Computed values

We ran DFT (PBEsol) on In_Ga^{0} in GaInSc2O6 in R3, No. 146 (40 atoms/cell) and found that its average outward displacement of the defect's nearest neighbors is 0.120 angstrom and its largest displacement of a host atom is 0.149 angstrom. When a neutral Fe-on-Sn antisite in Fe3Sn in Fm-3m (32-atom cell) is calculated with DFT (PBEsol), the average outward displacement of the defect's nearest neighbors is -0.151 angstrom and the largest displacement of a host atom is 0.151 angstrom. We ran DFT (PBEsol) on S_Pb^{0} in rock-salt lead(II) sulfide (32 atoms/cell) and found that its average outward displacement of the defect's nearest neighbors is 0.022 angstrom and its largest displacement of a host atom is 0.298 angstrom. We ran DFT (r2SCAN) on a neutral O vacancy (next to 2 Nb and 1 Ti) in HfNbTi2O8 in Pmmm (36-atom cell) and found that its average outward displacement of the defect's nearest neighbors is -0.144 angstrom and its largest displacement of a host atom is 0.228 angstrom. When Mg_W^{0} (4-fold site) in W2MgCdO8 in P2, No. 3 (24 atoms/cell) is calculated with DFT (PBE), the average outward displacement of the defect's nearest neighbors is 0.135 angstrom and the largest displacement of a host atom is 0.155 angstrom. When a neutral S vacancy (site 5 of 5) in Sn4S5Se3 in Pm (24-atom cell) is calculated with PBE+D3(BJ), the average outward displacement of the defect's nearest neighbors is 0.019 angstrom and the largest displacement of a host atom is 0.679 angstrom. We ran DFT (r2SCAN) on a neutral Cd vacancy (site 2 of 2) in Cd2SnGeO6 in R3 (40-atom cell) and found that its average outward displacement of the defect's nearest neighbors is 0.115 angstrom and its largest displacement of a host atom is 0.150 angstrom. We ran DFT (r2SCAN) on Sb_Ga^{0} (site 1 of 2) in Ga3InSb4 in P-4m2, No. 115 (32 atoms/cell) and found that its average outward displacement of the defect's nearest neighbors is 0.251 angstrom and its largest displacement of a host atom is 0.279 angstrom. When a neutral Nb vacancy in Hf3Nb2Ga3 in P63/mcm (32-atom cell) is calculated with DFT (LDA), the average outward displacement of the defect's nearest neighbors is -0.058 angstrom and the largest displacement of a host atom is 0.069 angstrom. When V_Co^{0} in Ga5CoY in P4/mmm, No. 123 (28 atoms/cell) is calculated with DFT (PBE), the average outward displacement of the defect's nearest neighbors is -0.049 angstrom and the largest displacement of a host atom is 0.052 angstrom. When V_Si^{0} (site 8 of 8) in GeSi2 in P3m1, No. 156 (48 atoms/cell) is calculated with DFT (LDA), the average outward displacement of the defect's nearest neighbors is -0.366 angstrom and the largest displacement of a host atom is 0.707 angstrom. When V_P^{0} in tungsten phosphide (WP) in P-6m2, No. 187 (36 atoms/cell) is calculated with DFT (PBEsol), the average outward displacement of the defect's nearest neighbors is -0.013 angstrom and the largest displacement of a host atom is 0.060 angstrom. When V_Sc^{0} (site 1 of 2) in AlSc3N4 in R-3m, No. 166 (32 atoms/cell) is calculated with DFT (PBEsol), the average outward displacement of the defect's nearest neighbors is 0.100 angstrom and the largest displacement of a host atom is 0.110 angstrom. We ran DFT (PBEsol) on Mg_Sn^{0} in ilmenite magnesium metastannate (40 atoms/cell) and found that its average outward displacement of the defect's nearest neighbors is 0.012 angstrom and its largest displacement of a host atom is 0.082 angstrom. We ran PBE+D3(BJ) on a neutral Mo vacancy in MoWSe4 in P-6m2 (24-atom cell) and found that its average outward displacement of the defect's nearest neighbors is -0.069 angstrom and its largest displacement of a host atom is 0.069 angstrom. We ran DFT (r2SCAN) on V_Mo^{0} (next to 4 Mo and 4 Re) in ReMo3 in P4/mmm, No. 123 (32 atoms/cell) and found that its average outward displacement of the defect's nearest neighbors is -0.002 angstrom and its largest displacement of a host atom is 0.046 angstrom. We ran DFT (PBE) on a neutral Pb-on-Te antisite in Pb3SeTe2 in P-3m1 (24-atom cell) and found that its average outward displacement of the defect's nearest neighbors is -0.008 angstrom and its largest displacement of a host atom is 0.068 angstrom. We ran rev-vdW-DF2 on V_W^{0} in WZrS3Se in P3m1, No. 156 (24 atoms/cell) and found that its average outward displacement of the defect's nearest neighbors is 0.103 angstrom and its largest displacement of a host atom is 0.212 angstrom. When a neutral Ge-on-Si antisite in Ge2SiC in P-4m2 (32-atom cell) is calculated with DFT (r2SCAN), the average outward displacement of the defect's nearest neighbors is 0.030 angstrom and the largest displacement of a host atom is 0.030 angstrom. We ran DFT (PBE) on V_In^{0} in InGaSb2 in P3m1, No. 156 (36 atoms/cell) and found that its average outward displacement of the defect's nearest neighbors is -0.442 angstrom and its largest displacement of a host atom is 0.484 angstrom. When V_Si^{0} (next to 2 Hf, 4 Si and 2 Ti) in Ti3HfSi8 in Amm2, No. 38 (36 atoms/cell) is calculated with DFT (r2SCAN), the average outward displacement of the defect's nearest neighbors is -0.002 angstrom and the largest displacement of a host atom is 0.097 angstrom. We ran PBE+D3(BJ) on V_S^{0} (site 3 of 4) in Mo3WS4Se4 in P3m1, No. 156 (36 atoms/cell) and found that its average outward displacement of the defect's nearest neighbors is 0.007 angstrom and its largest displacement of a host atom is 0.088 angstrom. We ran DFT (PBEsol) on V_Ti^{0} (site 1 of 2) in PbHgTi4C2 in P-6m2, No. 187 (32 atoms/cell) and found that its average outward displacement of the defect's nearest neighbors is 0.088 angstrom and its largest displacement of a host atom is 0.088 angstrom. When V_Si^{0} (site 2 of 2) in YSi2TaO8 in I-4m2, No. 119 (36 atoms/cell) is calculated with DFT (PBE), the average outward displacement of the defect's nearest neighbors is 0.134 angstrom and the largest displacement of a host atom is 0.162 angstrom. When V_Si^{0} (site 8 of 9) in GeSi9 in Cm, No. 8 (30 atoms/cell) is calculated with DFT (PBE), the average outward displacement of the defect's nearest neighbors is -0.194 angstrom and the largest displacement of a host atom is 0.291 angstrom. When V_Si^{0} (site 3 of 6) in NbTaTi2Si8 in Cm, No. 8 (24 atoms/cell) is calculated with DFT (PBEsol), the average outward displacement of the defect's nearest neighbors is -0.018 angstrom and the largest displacement of a host atom is 0.130 angstrom. We ran DFT (PBE) on V_O^{0} (site 1 of 2) in LAO (LaAlO3) in I4/mcm, No. 140 (40 atoms/cell) and found that its average outward displacement of the defect's nearest neighbors is 0.009 angstrom and its largest displacement of a host atom is 0.071 angstrom. When a neutral Cu vacancy in CuRh2S4 in I41/amd (28-atom cell) is calculated with DFT (PBEsol), the average outward displacement of the defect's nearest neighbors is -0.025 angstrom and the largest displacement of a host atom is 0.041 angstrom. We ran DFT (r2SCAN) on Ga_Al^{0} in luzonite Ga3AlAs4 (64 atoms/cell) and found that its average outward displacement of the defect's nearest neighbors is 0.000 angstrom and its largest displacement of a host atom is 0.002 angstrom. We ran DFT (r2SCAN) on V_O^{0} (next to 2 Nb) in 1:2 ordered perovskite barium magnesium niobate (30 atoms/cell) and found that its average outward displacement of the defect's nearest neighbors is 0.054 angstrom and its largest displacement of a host atom is 0.070 angstrom. We ran DFT (PBE) on a neutral N vacancy (site 2 of 8) in GeSi5N8 in Pm (28-atom cell) and found that its average outward displacement of the defect's nearest neighbors is -0.075 angstrom and its largest displacement of a host atom is 0.198 angstrom. We ran DFT (PBE) on a neutral Ni vacancy in Fe3Ni2 in C2/m (30-atom cell) and found that its average outward displacement of the defect's nearest neighbors is -0.022 angstrom and its largest displacement of a host atom is 0.045 angstrom.